Computed values

VWSi₂ [Pmmm, orthorhombic] / SCAN / density of states within about 0.2 eV of the Fermi level 0.627 states/eV per atom / mean Fermi velocity 5.340 10⁵ m/s
WMo₂AlN₄ [Cm, monoclinic], (001) biaxial strain, ε = +1.5% / LDA / density of states within about 0.2 eV of the Fermi level 0.373 states/eV per atom
CoNiSi₄ [R3̄m, rhombohedral], +1.5% strain along the [0001] axis, no transverse cell relaxation / revTPSS / density of states within about 0.2 eV of the Fermi level 0.180 states/eV per atom
SrLaFeTiO6 [F-43m], +0.75% uniaxial strain along [111] / PBEsol / density of states within about 0.2 eV of the Fermi level 0.392 states/eV per atom / spin polarisation near the Fermi level -99.99 % / largest spin moment on one atom 0.933 μB / energy relative to the unstrained cell 0.474 meV/atom / uniaxial stress, positive in tension 1.974 GPa
Ag2SnWS6 [R3] / rev-vdW-DF2 (remark: doubtful) / density of states within about 0.2 eV of the Fermi level 0.314 states/eV per atom
NiSb₂Te₄, free-standing 2D crystal, biaxial strain ε_∥ = +2% / PBE / density of states within about 0.2 eV of the Fermi level 0.916 states/eV per atom / energy relative to the unstrained cell 5.805 meV/atom / mean in-plane stress, positive in tension 1.874 N/m
fcc Cu, uniaxial strain ε = +1.6% along [110] / r²SCAN / density of states within about 0.2 eV of the Fermi level 0.283 states/eV per atom / mean Fermi velocity 11.51 10⁵ m/s / energy relative to the unstrained cell 0.960 meV/atom / uniaxial stress, positive in tension 1.808 GPa
4H hexagonal Ag, (0001) biaxial strain, ε = +1.2% / r²SCAN / density of states within about 0.2 eV of the Fermi level 0.260 states/eV per atom / mean Fermi velocity 14.19 10⁵ m/s
L12 AuCu3 [Pm-3m], +1% uniaxial strain along [001] / PBE / density of states within about 0.2 eV of the Fermi level 0.296 states/eV per atom / mean Fermi velocity 8.432 10⁵ m/s
MnRu₆Al [P4/mmm, tetragonal] / PBEsol / density of states within about 0.2 eV of the Fermi level 1.163 states/eV per atom / spin polarisation near the Fermi level 3.75 % / largest spin moment on one atom 1.525 μB
tetragonal CsO₂, (001) biaxial strain, ε = +1% / LDA / density of states within about 0.2 eV of the Fermi level 2.093 states/eV per atom / mean Fermi velocity 1.071 10⁵ m/s / energy relative to the unstrained cell 1.038 meV/atom / mean in-plane stress, positive in tension 0.747 GPa
Ga₂SeTe₂, free-standing 2D crystal / LDA / density of states within about 0.2 eV of the Fermi level 0.389 states/eV per atom
V₂B₃ [Cmcm, orthorhombic] / PBEsol / density of states within about 0.2 eV of the Fermi level 0.404 states/eV per atom
BaCoFeAs₂ [I4̄m2, tetragonal], (001) biaxial strain, ε = -1% / PBE / density of states within about 0.2 eV of the Fermi level 0.562 states/eV per atom / energy relative to the unstrained cell 2.058 meV/atom / mean in-plane stress, positive in tension -1.505 GPa
CoIr₂Si₆ [P3̄m1, trigonal], uniaxial strain ε = +2% along [11̄00] / vdW-DF / density of states within about 0.2 eV of the Fermi level 0.340 states/eV per atom
D022 TaPd3 [I4/mmm] / LDA / density of states within about 0.2 eV of the Fermi level 0.365 states/eV per atom / mean Fermi velocity 5.321 10⁵ m/s
AgInTe2 [R3m], -2.4% biaxial strain in the (11-20) plane / PBE / density of states within about 0.2 eV of the Fermi level 0.444 states/eV per atom / mean Fermi velocity 6.285 10⁵ m/s
WMoN₂ [P6₃/mmc, hexagonal], (0001) biaxial strain, ε = +1.5% / PBEsol / density of states within about 0.2 eV of the Fermi level 0.361 states/eV per atom / energy relative to the unstrained cell 10.05 meV/atom / mean in-plane stress, positive in tension 10.71 GPa
rock-salt ScP [Fm-3m], at 16 GPa / rSCAN / density of states within about 0.2 eV of the Fermi level 0.111 states/eV per atom
ScHf₂Nb [Pmm2, orthorhombic], (001) biaxial strain, ε = -1.5% / rSCAN / density of states within about 0.2 eV of the Fermi level 0.835 states/eV per atom / mean Fermi velocity 3.176 10⁵ m/s
NiCu2Al [R-3m], +2.25% uniaxial strain along [0001], other dimensions held / PBEsol / density of states within about 0.2 eV of the Fermi level 0.619 states/eV per atom / mean Fermi velocity 4.402 10⁵ m/s / energy relative to the unstrained cell 4.908 meV/atom / uniaxial stress, positive in tension 5.913 GPa
ZrHf₂Si₂Ge [Cmmm, orthorhombic], at a pressure of 15 GPa / PBE / density of states within about 0.2 eV of the Fermi level 0.408 states/eV per atom
CsHfF₃ [Pm3̄m, cubic] / PBE / density of states within about 0.2 eV of the Fermi level 0.842 states/eV per atom / elastic constant C11 90.81 GPa / elastic constant C12 41.33 GPa / elastic constant C44 -11.52 GPa
PtNi₃Ge₂Si₂ [Pm, monoclinic], +3% strain along the [001] axis, no transverse cell relaxation / LDA / density of states within about 0.2 eV of the Fermi level 0.328 states/eV per atom / energy relative to the unstrained cell 8.300 meV/atom / uniaxial stress, positive in tension 6.502 GPa
HfZrN₂ [C2/m, monoclinic], -3.6% strain along the [010] axis, no transverse cell relaxation / LDA / density of states within about 0.2 eV of the Fermi level 0.290 states/eV per atom
ScVZn₂ [P4/mmm, tetragonal], keeping the ScVCu₂ lattice / PBEsol / density of states within about 0.2 eV of the Fermi level 0.887 states/eV per atom / mean Fermi velocity 1.635 10⁵ m/s
Rh₃Si₂ [P3̄m1, trigonal], (0001) biaxial strain, ε = +1% / r²SCAN / density of states within about 0.2 eV of the Fermi level 0.227 states/eV per atom / energy relative to the unstrained cell 2.925 meV/atom / mean in-plane stress, positive in tension 3.362 GPa
Hg₃STe₂ [P3m1, trigonal], keeping the Cd₃STe₂ lattice / r²SCAN / density of states within about 0.2 eV of the Fermi level 0.046 states/eV per atom
1T-RhTe2 [P-3m1] / PBE+D3(BJ) / density of states within about 0.2 eV of the Fermi level 0.537 states/eV per atom / mean Fermi velocity 6.645 10⁵ m/s / Drude plasma energy (mean over directions) 5.659 eV / Drude plasma energy (in the basal plane) 6.088 eV / Drude plasma energy (along c) 4.685 eV / resistivity times mean free path, ρλ (mean over directions) 11.80 10⁻¹⁶ Ω m²
SrScB4C4 [P4/m] / PBEsol / density of states within about 0.2 eV of the Fermi level 0.123 states/eV per atom
SnGe [Imm2] / r²SCAN+rVV10 / density of states within about 0.2 eV of the Fermi level 0.067 states/eV per atom
GaAlNAs [P3m1, trigonal] / PBE / density of states within about 0.2 eV of the Fermi level 0.147 states/eV per atom